Formula  System  Theory  Remark  log10 of the equilibrium fractional coverage by the intact molecule at 250 °C, ignoring reactions
methylated a-SiO2 representing SiOCH, with surface densities of 2.8 nm⁻² for Si-CH3 and 1.4 nm⁻² for OH  RuO4 adsorbed on a full inhibitor layer of butyl(dimethylamino)dimethylsilane (bound by SiMe2(nBu)(NMe2) + H* → SiC6H15* + C2H7N; 0.7 per nm²), in-plane cell area 1.45 nm², pressure of the gas 10 Pa  transition-state theory on HSE06-D3(BJ)//r²SCAN+rVV10  not checked against measurements; one patch of a glass that a learned potential made; the slab may have a lower form; with estimated vibrations  -7.3
TiN(111), with a full layer of O in the places of the next N, and H on one O in three  MoOCl4 adsorbed, 0.93 nm² cell, gas at 10 Pa  transition-state theory on r²SCAN+rVV10  not checked against measurements; includes a rearrangement of the surface  0.0
amorphous Si3N4 with 4.3 NH2 and 4.3 NH per 100 Å² of surface  H2O adsorbed on a full inhibitor layer of methanesulfonic acid (bound by MeSO3H + NH2* → CH3SO3* + NH3; 3.4 per nm²), in-plane cell area 1.16 nm², pressure of the gas 10 Pa  transition-state theory on r²SCAN+rVV10  this method missed its lab check on layers' densities and losses; one patch of a glass that a learned potential made; the slab has a lower form  -6.0
amorphous Al2O3 with 7.2 OH/nm²  H2O adsorbed on a full inhibitor layer of aniline (bound by aniline + OH* → C6H6N* + H2O; 4.5 per nm²), in-plane cell area 1.11 nm², pressure of the gas 10 Pa  transition-state theory on r²SCAN+rVV10  this method missed its lab check on layers' densities and losses; one patch of a glass that a learned potential made; the slab has a lower form  -3.5
bare Ru(0001) slab  bis(ethylcyclopentadienyl)ruthenium adsorbed on a full inhibitor layer of ethanol (bound by EtOH → C2H5O* + ½ H2; 5.7 per nm²), in-plane cell area 1.57 nm², pressure of the gas 10 Pa  transition-state theory on optB88-vdW//r²SCAN+rVV10  not checked against measurements; with estimated vibrations  -6.9
bare Cu(111) slab  tricarbonyl(trimethylenemethane)ruthenium adsorbed on a full inhibitor layer of butylamine (bound by BuNH2 → C4H10N* + ½ H2; 6.1 per nm²), less one molecule per cell,, in-plane cell area 1.48 nm², pressure of the gas 10 Pa  transition-state theory on optB88-vdW//r²SCAN+rVV10  not checked against measurements; with estimated vibrations  -7.7
amorphous HfO2 with 6.7 OH/nm²  tetrakis(dimethylamido)hafnium adsorbed on a full inhibitor layer of (diethylamino)trimethylsilane (bound by SiMe3(NEt2) + H* → SiC3H9* + C4H11N; 2.5 per nm²), in-plane cell area 1.19 nm², pressure of the gas 10 Pa  transition-state theory on HSE06-D3(BJ)//r²SCAN+rVV10  not checked against measurements; one patch of a glass that a learned potential made; with estimated vibrations  -6.4
bare W(110) slab  tetrakis(dimethylamido)molybdenum adsorbed on a full inhibitor layer of butanethiol (bound by BuSH → C4H9* + S* + ½ H2; 2.7 per nm²), in-plane cell area 1.48 nm², pressure of the gas 10 Pa  transition-state theory on optB88-vdW//r²SCAN+rVV10  not checked against measurements; with estimated vibrations  -4.2
bare Mo(110) slab  bis(acetylacetonato)dioxomolybdenum adsorbed, in-plane cell area 1.54 nm², pressure of the gas 10 Pa  transition-state theory on optB88-vdW//r²SCAN+rVV10  not checked against measurements; the adsorbed molecule has a nearly broken bond  0.0